DFT results

| Crystal | Symmetry | Theory | Electric field gradient V_zz at Co [×10²¹ V/m²] | η of the EFG at Co | Co quadrupolar coupling constant C_Q (absolute value) [MHz] | Frequency of the uppermost Co NQR line [MHz] |
|---|---|---|---|---|---|---|
| HfZrMnCo | P4mm | r2SCAN | -1.09 | 0.00 | 11.1 | 2.37 |